DFT results

- clean Cu(100), ordered monolayer of the phosphonic acid C11H25O3P (R-PO(OH)2 → RPO3H* + ½ H2, R = undecyl), surface density 5.26 molecules per nm², 2 in each cell: BEEF-vdW on rev-vdW-DF2 geometries (remark: this kind of calculation missed its lab check; such changes were mostly too negative; a proton has passed between the heads, so the equation gives their average form) Φ_coated − Φ_uncoated -0.67 eV
- bare Mo(110), ordered monolayer of the carboxylic acid C13H26O2 (R-COOH → RCOO* + ½ H2, R = dodecyl), 3.58 molecules per nm², 1 per cell: r2SCAN+rVV10 on rev-vdW-DF2 geometries (remark: this kind of calculation missed its lab check; such changes were mostly too negative; a carboxylate has bent over, and binds through its carbon too) Φ_coated − Φ_uncoated -1.00 eV